GaPtSc (No. 189) by HSE → bulk modulus 136 GPa
Ag$_2$LaSn (No. 194), Ge dopant on a Sn site, 1 in 8 by GGA-PBEsol → density of states within about 0.4 eV of the Fermi energy 0.613 states/eV per atom
PbSn5Se6 (C2/m) by r²SCAN → volume per atom 28 A^3/atom
inverse Heusler CoGaMn$_2$ by N12 (remark: doubtful) → density of states within about 0.2 eV of the Fermi energy 0.326 states/eV per atom, Fermi velocity averaged over the Fermi surface 1.680 10⁵ m/s, spin polarization ratio near the Fermi energy 73.55 %, maximum site-projected spin moment 2.397 μ_B
O$_2$Sr (No. 63), Bi dopant on a Sr site, 1 in 12 by HSE → calculated largest spacing between adjacent energy levels near the Fermi level 1.691 eV, calculated energy gap between occupied and unoccupied states 1.691 eV, net spin magnetisation per cell 1 μ_B, maximum site-projected spin moment 0.350 μ_B
Li12As2BiP (Imm2) by SevenNet-0 (machine-learned potential) → bulk modulus 37 GPa
Fe$_8$Mn(110) surface (No. 139), 11.8 Å film by HSE (remark: doubtful: it includes the strain energy of another functional's geometry) → surface energy σ 2.2 J/m^2
Au$_2$GaSb(110) surface (No. 122), 8.0 Å film by GGA-PBEsol (remark: doubtful: the cells may differ in a second way, such as a distortion that only some of them made, so their differences needn't come from the stated change) → surface energy σ 0.5 J/m^2
MgRhSi$_2$ (No. 63) by PBEsol+DMFT → maximum PM-phase persistent d-shell moment 0.010 μ_B, maximum short-time (τ = 0) d-shell moment 1.094 μ_B, mass enhancement factor 1.020
MgYNi2Si2 (P-3m1) by LDA (remark: doubtful: it includes the strain energy of another functional's geometry) → enthalpy of formation -0.7 eV/atom
Hf$_2$ScTiZr$_4$ (No. 123), neutral Sc on the Hf site (next to 4 Ti and 8 Zr), 32-atom cell by r²SCAN → mean radial displacement of the defect's first coordination shell (positive outward) 0.030 Å, largest displacement magnitude among host-lattice atoms 0.059 Å
C$_4$MoTaZr$_2$ (No. 160) by GGA-PBEsol (remark: without LO-TO splitting) → highest phonon wavenumber at q = 0 (without LO–TO splitting) 683 cm-1
PtPd2Ge4 (R-3m), Au substituting for Pt, 1 in 4 by rev-vdW-DF2 → density of states within about 0.4 eV of the Fermi energy 0.358 states/eV per atom
clinopyroxene CaZnGe2O6 (C2/c), (001) surface, 10.5 Å film by r2SCAN+SOC → surface energy σ 0.9 J/m^2
AsBiS$_6$Sr (No. 149) by HSE → volumetric mass density 4.057 g cm⁻³, average nearest-neighbor distance 2.452 Å, lattice parameter a 6.382 Å, lattice parameter c 6.543 Å, mean interatomic distance between bismuth and its 6 nearest neighbouring atoms 2.594 Å, mean interatomic distance between arsenic and its 6 nearest neighbouring atoms 2.349 Å
InAlSb2 (P-4m2), neutral In vacancy, 32-atom cell by HSE → calculated largest spacing between adjacent energy levels near the Fermi level 0.849 eV, calculated energy gap between occupied and unoccupied states 0.000 eV
Au6InSb (Pmm2) by HSE03 → density of states within about 0.4 eV of the Fermi energy 0.239 states/eV per atom
Cu$_2$MoNi$_3$Ru$_2$ (No. 25) by vdW-DF2 → density of states within about 0.4 eV of the Fermi energy 1.266 states/eV per atom, formation energy referenced to the Pmm2 phases of MoRu$_4$Ni$_3$ and MoCu$_4$Ni$_3$ 30.82 meV per atom
Al$_2$PtSiSr(100) surface (No. 107), 12.6 Å film by r²SCAN → average nearest-neighbor distance 2.638 Å, slab thickness d between the centres of the outermost atoms 10.76 Å, shortest interatomic contact 2.472 Å
ordered In$_{0.125}$Al$_{0.875}$N (No. 6), neutral N-site vacancy (site 5 of 8), 32-atom cell, from the pure elements by GGA-PBEsol → energy of formation 5.5 eV
N$_6$Sc$_5$Zr (No. 12) by GGA-PBEsol → lattice parameter a 5.485 Å, unit cell dimension b 9.499 Å, lattice parameter c 5.484 Å, volumetric mass density 4.931 g cm⁻³, average nearest-neighbor distance 2.233 Å, cell angle beta (conventional cell) 109.5 deg
Sc5RhPd4 (P4/mmm), (110) surface, 9.2 Å film by r2SCAN+SOC → work function φ 3.7 eV
LaPd$_5$PtScSi (No. 8) by r²SCAN (remark: doubtful: the cell and its end members may not have kept one structure) → formation energy referenced to the Cm phases of La$_2$Pd$_5$PtSi and Sc$_2$Pd$_5$PtSi 21.34 meV per atom
AlCd$_2$Ir$_2$Sn$_3$ (No. 8) by vdW-DF-C09 (remark: doubtful: it includes the strain energy of another functional's geometry) → formation energy referenced to the Cmcm phases of CdIrSn$_2$ and CdIrAl$_2$ -1.879 meV per atom